| crystal | space group | case | functional | electron work function [eV] |
|---|---|---|---|---|
| TaNiGa | #187 | (11-20) facet, film 6.2 angstroms in thickness | r²SCAN | 4.76 |
| ReTe2 | - | (001) film, thickness ~13 Å, S replacing the outermost Te atoms | HSE06 | 5.14 |
| Y4PtIn3 | P4/mmm | (110) surface, 5.0 Å film | r²SCAN | 3.22 |
| WPd4 | - | (001) film, thickness ~8 Å, Ag replacing the outermost Pd atoms | HSE06 | 4.21 |
| AlB2-type BaGa2 | - | (11-20) facet, film 4.4 angstroms in thickness | TM | 2.65 |
| V3Cu | Cmmm | (010) surface, 5.8 Å film | vdW-DF-C09 | 4.24 |
| TaW2Mo8 | #12 | (110) facet, film 12.4 angstroms in thickness | PBEsol | 4.13 |
| MgZr3N4 | I4/mmm | (100) surface, 11.3 Å film | HISS | 1.84 |